{"compound": "Si dangling bond backed by two Si and one Ge near the SiO2/Si0.5Ge0.5(001) interface, with the Si0.5Ge0.5 strained to Si", "system": "0.8 Å into the Si0.5Ge0.5 from interface 2, total charge 0, reaction: Si• + H2O → Si-OH + H", "method": "r2SCAN meta-GGA", "remark": "one path at one site in one model; the released atom ends up bonded, not free; not checked against measurements", "energy of the initial state with respect to the neutral dangling bond plus free H2O [eV]": 0.08, "ETS relative to neutral DB + H2O(g) [eV]": 1.12, "EFS relative to neutral DB + H2O(g) [eV]": -0.53}
{"compound": "the reaction TaBr5* + AlCl3* → AlBrCl3* + TaBr4* on Al-terminated Al3Ta(110)", "method": "r2SCAN+rVV10//rev-vdW-DF2", "remark": "the same calculation in rev-vdW-DF2 missed its lab check; close to its periodic image, so may depend on the cell's size; further bonds break past the saddle", "activation energy relative to the separately adsorbed reactants [eV]": 0.66}
{"compound": "ZrO2:(Mg,W) in the polar Pca2₁ phase, on 3.12% and 3.12% of cation sites respectively", "system": "zero stress, one Zr30MgWO64 special quasirandom structure (SQS)", "method": "r2SCAN+rVV10", "volumetric mass density [g/cm³]": 6.103, "effective IR-active phonon frequency [cm-1]": 301}
{"compound": "asymmetric Σ3 (771)/(113) [1-10] tilt boundary in diamond-cubic germanium", "method": "r2SCAN meta-GGA", "remark": "a lower structure may exist", "d_min(Ge-Ge) [Å]": 2.40}
{"compound": "gas-phase ion-pair formation e⁻ + Ru(allyl)I(CO)3 → Ru(allyl)(CO)3⁺ + I⁻ + e⁻", "method": "PBE0-D3(BJ)//ωB97X-D3(BJ)", "remark": "not checked against measurements", "0 K thermochemical threshold energy [eV]": 6.27}
{"compound": "magnesium-doped wurtzite ZnO, 25% of cation sites, column-ordered along the c direction", "system": "σ = 0, Zn36Mg12O48 supercell, monodomain", "method": "r2SCAN meta-GGA", "remark": "not checked against measurements", "C11 [GPa]": 207, "C12 [GPa]": 122, "C13 [GPa]": 107, "C33 [GPa]": 204, "C44 [GPa]": 42}
{"compound": "the reaction Ir(CH2CHCH2)(CO)3* → Ir(CO)3* + CH2CHCH2* on Ir(211)", "method": "r2SCAN+rVV10//rev-vdW-DF2", "remark": "the same calculation in rev-vdW-DF2 missed its lab check; it probably has a faster way to split", "activation energy from the adsorbed reactant [eV]": 0.33, "transition-state level on the energy profile, with the gas-phase reactant as zero [eV]": -4.39}
{"compound": "monoclinic ZrO2", "system": "Sr-on-Zr substitution", "method": "r2SCAN meta-GGA", "Bader charge of the Sr atom in charge state 0 [e]": 1.58, "Bader charge of the Sr atom in charge state -2 [e]": 1.57}